Simulation summary

According to PET-OMat-S+D3(BJ) (machine-learned potential), Co2TiZrSb2 (P-4m2, no. 115) has a bulk modulus of 147 GPa.